Simulation summary

1. amorphous InGaZnO4 cooled from the melt at 270 K/ps, Ga atom (bonded to 4 O; 3.96 Å from the defect) at interstitial H (charge -1; as H on metal; nearest metals In at 1.7 Å, Zn at 3.0 Å, Ga at 3.2 Å, Zn at 3.4 Å and Zn at 3.5 Å): LAK on r2SCAN geometries (remark: such values missed their lab check; a learned potential made the glass; usually not the lowest form at this charge) C_Q (e²qQ/h) of ⁷¹Ga 13.6 MHz